Simulation summary

HSE06 hybrid DFT gives manganese at the cobalt position (Mn_Co) in Co2AuTe4 in I4_1/amd (sublattice concentration 1/8) a density of states within about 0.4 eV of the Fermi level of 0.238 states/eV per atom, a spin polarisation near the Fermi level of 7.38 %, a net spin moment of the cell of 2.882 μB and a largest spin moment on one atom of 4.055 μB.

r2SCAN-L predicts that Y3IrPdAgIn3 in P3 has a density of states within about 0.4 eV of the Fermi level of 0.537 states/eV per atom.

HSE06 hybrid DFT gives a NbMoN(110) slab in P4/nmm (8.7 Å thick) a work function of 3.86 eV.

LDA+U predicts that Co4P4Te3Se in Pc (remark: doubtful: it includes the strain energy of another functional's geometry) has an energy of mixing from CoPSe and CoPTe in the Pbca structure of 18.31 meV/atom.